Crystal, Symmetry, Functional, E_f [eV/atom]
Cd5S2SeTe2, No. 107, r2SCAN, -0.52
CsHgTlCl6, No. 149, PET-MAD-S 1.6 (machine-learned potential), -1.20
Cs4RbKAs2, No. 189, PBEsol, -0.31
Be2F3I, No. 8, r2SCAN+D3(BJ), -2.67